First-principles data

Cu(dmap)2 adsorbed on Al/Cu-terminated η2-CuAl(001) (axes b < c < a), dmap: 1-dimethylamino-2-propoxide by detailed balance with unit sticking on RPBE//rev-vdW-DF2 (remark: the same calculation in rev-vdW-DF2 missed its lab check on binding energies) => log10(kd/s⁻¹) for desorption at 200 °C -8.4, log10(kd/s⁻¹) for desorption at 300 °C -3.5, log10(kd/s⁻¹) for desorption at 400 °C -0.1